DFT results

GeS₂ glass, one H2 molecule, lowest-energy site in one cell, centered 3.38 Å from the nearest atom of the pristine glass, shortest contact H–S 3.24 Å by PBE0-D3(BJ) on r2SCAN+rVV10 geometries (remark: not checked against measurements; a learned potential made the glass) → solution energy (from the free gas, negative if bound) -0.13 eV
third transition state in the aqueous cleavage of the Si-N bond of Si(CH3)(NH2)2-NHSiH3 (a cluster model of SiCN) by HF with H3O⁺, 3 further explicit waters, etchant at 1 mol/L, its parts already together, associative path; at this point: H transfer by B3LYP-D4/C-PCM → Si-N distance (bond to the leaving group) 1.817 Å, magnitude of the imaginary frequency 942 cm-1
loss of one H atom from adsorbed 2,4-pentanedionate to give CH₃C(O)CHC(CH₂)O(a) and H(a) on Ru(10-15), acac: acetylacetonate by harmonic transition-state theory on r2SCAN+rVV10//rev-vdW-DF2 (remark: the same calculation in rev-vdW-DF2 missed its lab check on barriers) → log10 of the forward rate constant in s⁻¹ (200 °C) 9.4, log10 of the forward rate constant in s⁻¹ (300 °C) 10.0, log10 of the forward rate constant in s⁻¹ (400 °C) 10.4, log10 of the backward rate constant in s⁻¹ (300 °C, per site at unit coverages) 5.5
amorphous In-Ga-Zn-O (In:Ga:Zn = 3:1:2), Ga atom (bonded to 4 O; 3.40 Å from the defect) at interstitial H (charge -1; as H on metal; nearest metals Zn at 1.6 Å, Zn at 1.7 Å, Ga at 3.1 Å, In at 3.3 Å and In at 3.3 Å) by r²SCAN (remark: not checked against measurements; a learned potential made the glass; usually not the lowest form at this charge; without the cell's charged background, about 0.2 eV higher per unit of positive charge; with the core hole its sign may differ) → initial-state Ga 1s binding-energy shift (relative to its element's mean in the defect-free film) -0.38 eV, initial-state Ga 1s binding-energy shift (relative to the same atom without the defect) -0.05 eV
B32 LiZn, DFT-r2SCAN optimised crystal structure by HSE → product ρλ of resistivity and mean free path (constant mean free path) 8.41 ×10⁻¹⁶ Ω m²
gaseous tetramethylgermane (GeMe4), C atom (bonded to 3 H and Ge; one of 4 alike), one molecule in free space by r2SCAN on r2SCAN+rVV10 geometries → Bader charge of C (ground state) -0.39 e, Bader charge of C (with the core hole, counting its charge) -1.23 e
ZnO in P6₃mc, (0001) I2 intrinsic stacking fault, ε⊥ = +3% (tension positive), energies as enthalpies at the resulting constant normal stress by PBEsol on r2SCAN geometries → step in an electron's potential energy across the fault (going towards the cation face) -0.101 eV
reaction GeF(OH)₃(g) + e⁻ → GeF(OH)₂⁺(g) + OH⁻(g) + e⁻ by ωB97M-V//ωB97X-D3(BJ) (remark: not checked against measurements) → thermochemical threshold energy at 0 K 11.10 eV
ReGa₃ in P4₂/mnm, DFT-r2SCAN optimised crystal structure by r2SCAN+SOC + Boltzmann transport with a constant mean free path (remark: not checked against measurements) → transverse orbital magnetoresistance Δρ/ρ (averaged over three axes, with field times mean free path at 100 T nm) 2.0 %, transverse orbital magnetoresistance Δρ/ρ (averaged over three axes, with field times mean free path at 1000 T nm) 58 %, longitudinal orbital magnetoresistance Δρ/ρ (averaged over three axes, with field times mean free path at 100 T nm) 0.57 %, longitudinal orbital magnetoresistance Δρ/ρ (averaged over three axes, with field times mean free path at 1000 T nm) 14 %
cubic diamond (C), Al at a substitutional site adjacent to O at a substitutional site, lowest-energy configuration for each charge state by r²SCAN → lowest principal value of the elastic dipole (positive if it expands the crystal) (charge 0) 19.9 eV, middle principal value of the elastic dipole (positive if it expands the crystal) (charge 0) 29.4 eV, highest principal value of the elastic dipole (positive if it expands the crystal) (charge 0) 51.1 eV
NiAl in Pm-3m, Hf on Al's site at the antiphase boundary on (110), with a shift of 1/2[1-11], after sliding sideways from the ideal structure by r²SCAN (remark: not checked against measurements) → segregation energy (on the site nearest the fault plane, negative if bound) -0.193 eV
silicon (100) surface in the 2×1 reconstruction with one bromine atom at each end of every dimer, etch step (*Si)2(*SiBr)SiBr + HCl(g) → (*Si)2SiBrCl + *SiHBr (HCl breaking the Si-Si dimer bond), 1.18 nm² slab model by HSE06-D3(BJ)//r2SCAN+rVV10 (remark: not checked against measurements) → adsorption energy before reaction (negative if bound) -0.21 eV, reaction energy (from the separated reactants to the product) 0.40 eV
alpha-GeTe, Se-on-Te substitution, dopant-favourable growth limit, (Δμ_Se, Δμ_Te) = (-0.48, -0.08) eV with respect to the elements by r2SCAN+rVV10 with HSE06 band edges (remark: the defect may not keep this charge in a larger cell; not checked against measurements) → formation energy with Fermi level at valence band top (charge -1) 1.20 eV, formation energy with Fermi level at valence band top (charge -2) 2.11 eV
gaseous AlMe(NHtBu), name: (tert-butylamido)(methyl)aluminium by PBE0-D3(BJ)//ωB97X-D3(BJ) (remark: not checked against measurements) → vertical ionization energy 7.06 eV, adiabatic ionization energy 5.87 eV, vertical electron affinity 0.54 eV, adiabatic electron affinity 0.87 eV, anion vertical detachment energy 1.14 eV
Au₂TiAl in Fm-3m, DFT-r2SCAN optimised crystal structure by r²SCAN (remark: the lattice has imaginary phonons at 295 K in one or more functionals) → mean Fermi velocity 5.83 ×10⁵ m/s
reaction Ir(EtCp)(cod)(g) + AlH(CH3)2(g) → IrAl(s) + 17/7 cyclo[C(CCH2)CHCHCHCH](g) + 47/7 H2(g), cod: 1,5-cyclooctadiene by RPBE//rev-vdW-DF2 (remark: this method missed its lab check, putting depositions too far uphill) → electronic reaction energy 4.99 eV, reaction free energy with each gas at 1 bar (200 °C) -0.93 eV, reaction free energy with each gas at 1 bar (300 °C) -1.89 eV, reaction free energy with each gas at 1 bar (400 °C) -2.86 eV